With DFT (PBE), we obtain for Ni3Fe(100) in Pmmn (d_slab = 4.0 Å) a net magnetization of 1.23 μ_B/atom. Calculations on MnFeCo2 in Imm2 with DFT (PBEsol) yield a net magnetization of 2.23 μ_B/atom. With r2SCAN+rVV10, we obtain for a two-dimensional (2D) nanosheet of FeC2N2S2 in C2/m (2-layer-thick film) a net magnetization of 0.57 μ_B/atom. With DFT (PBE), we obtain for Mn2AuAl(110) in Pmmm (d_slab = 4.5 Å) a net magnetization of 1.84 μ_B/atom. Calculations on MnIrGe2 in P6/mmm with DFT-LDA yield a net magnetization of 0.42 μ_B/atom. With r2SCAN meta-GGA, we obtain for a two-dimensional (2D) nanosheet of CrSBr (chromium sulfide bromide) in Pmmn (1L) a net magnetization of 1.00 μ_B/atom. With DFT (PBE), we obtain for the (100) facet of Sr2NiWO6 (strontium nickel tungstate) in I4/m (d_slab = 8.4 Å) (remark: not the ground state) a net magnetization of 0.20 μ_B/atom. With vdW-DF, we obtain for Co2Pd(100) in Immm (d_slab = 6.5 Å) a net magnetization of 1.34 μ_B/atom. With rSCAN, we obtain for CrMoB4 in Immm a net magnetization of 0.34 μ_B/atom. With PBE+U, we obtain for huebnerite manganese tungstate(001) (d_slab = 5.0 Å) a net magnetization of 0.83 μ_B/atom. With r2SCAN meta-GGA, we obtain for YTiSi(100) in P4/nmm (d_slab = 8.1 Å) (remark: doubtful) a net magnetization of 0.36 μ_B/atom. Calculations on ScBi2FeO6 in R3 with DFT (PBEsol) (remark: not the ground state) yield a net magnetization of 0.50 μ_B/atom. Calculations on CrTaC2(10-10) in R-3m (d_slab = 5.3 Å) with DFT (PBEsol) yield a net magnetization of 0.06 μ_B/atom. Calculations on a sheet of CdNi2Br6 in C2/m (1 layer) with DFT-LDA yield a net magnetization of 0.44 μ_B/atom. Calculations on the (001) surface of CoCu in P2/m (6.1 Å film) with DFT (PBE) yield a net magnetization of 0.84 μ_B/atom. With DFT (PBE), we obtain for Mn3Pd2Au in Cmmm a net magnetization of 2.13 μ_B/atom. Calculations on fcc nickel with DFT (PBEsol) yield a net magnetization of 0.62 μ_B/atom. Measurements on it find a saturation moment per atom of 0.61 μB (fcc, 0 K). Calculations on CrF3 (chromium(III) fluoride) in R-3c with DFT (PBEsol) yield a net magnetization of 0.75 μ_B/atom. Calculations on a (001)-oriented film of TiO2 (titanium dioxide) (thickness ~9 Å, Se replacing the outermost O atoms) with DFT (PBE) yield a net magnetization of 0.07 μ_B/atom. Calculations on RhCo(11-20) in P-6m2 (d_slab = 7.9 Å) with DFT (PBEsol) yield a net magnetization of 1.34 μ_B/atom. With DFT (PBEsol), we obtain for FeCoB2(010) in Pmc21 (d_slab = 11.7 Å) a net magnetization of 0.33 μ_B/atom. With DFT (PBEsol), we obtain for CoPtNiAl3 in C2/m a net magnetization of 0.08 μ_B/atom. Calculations on Fe3Mo in Fm-3m with DFT (PBEsol) yield a net magnetization of 1.39 μ_B/atom. With DFT (PBEsol), we obtain for the (100) facet of MnP (manganese phosphide) in Pnma (d_slab = 5.2 Å) a net magnetization of 1.06 μ_B/atom. With DFT (PBEsol), we obtain for KMgNiO6I in P312 a net magnetization of 0.20 μ_B/atom. With DFT (PBE), we obtain for L11 PtCo(11-20) (d_slab = 6.8 Å) a net magnetization of 1.17 μ_B/atom. With DFT (PBE), we obtain for hcp cobalt(0001) (d_slab = 10.1 Å) a net magnetization of 1.71 μ_B/atom. With rVV10, we obtain for BaMnAu2(110) in P4/mmm (d_slab = 9.7 Å) a net magnetization of 1.10 μ_B/atom. Calculations on Fe2CoNi(110) in P4/mmm (d_slab = 4.1 Å) with BLYP yield a net magnetization of 2.02 μ_B/atom. With DFT-LDA, we obtain for a two-dimensional (2D) nanosheet of VAsBr in P3m1 (1L) a net magnetization of 0.27 μ_B/atom. With PW91, we obtain for the (100) surface of TiVO4 in Cmmm (9.8 Å film) a net magnetization of 0.17 μ_B/atom. With DFT (PBEsol), we obtain for MnFe2 in P-3m1 a net magnetization of 1.72 μ_B/atom.